Computed values

Formula	Space group	Functional	Remark	Formation energy from the elements [eV per atom]
Cr2MnTa3	Cmmm	RPA@r2SCAN	-	-0.1
FeGaHf4	P4/mcc	MS1	doubtful: it includes the strain energy of another functional's geometry	-0.3
HfS6Ti2	C2/m	rev-vdW-DF2	-	-1.5
RuTa5W4	P4/mmm	DFT (PBEsol)	-	-0.2
Nb6Pd3PtTa6	R3	DFT (PBEsol)	-	-0.2
NbO4Sb	C2/c	MACE-MPA-0 (machine-learned potential)	-	-2.1
GeN2Sr6	C2/m	r2SCAN meta-GGA	-	-0.6
HfTiNi2	P21/m	MS1	doubtful: it includes the strain energy of another functional's geometry	-0.5
Sc2GeSe	R-3m	HSE06 hybrid DFT	doubtful: it includes the strain energy of another functional's geometry	-1.4
Ba4CrCuF12	C2/m	HSE06 hybrid DFT	-	-3.5
K2Pd2CoS4	Fmmm	r2SCAN meta-GGA	-	-0.8
CuBiTe3	Cmc21	r2SCAN meta-GGA	-	-0.1